Computed values

r²SCAN gives Fe7P (iron phosphide) (space group Im-3m) a mean atomic volume of 11.6 Å³/atom.

r2SCAN+U gives Sr2CoO4 (space group C2/m) a magnetic moment of 0.00 μB/atom.

GGA-PBE gives Ba2BiNbO6 (barium bismuth niobium oxide) (space group R3) (treated as non-magnetic) a calculated density of 6.90 g/cm³ and an energy of cohesion of 5.67 eV atom⁻¹.

PBE linear response, Monte Carlo predicts that MnNiAs (manganese nickel arsenide) (space group F-43m) (transition: Curie) has a Curie point from linear-response theory of 1075 K.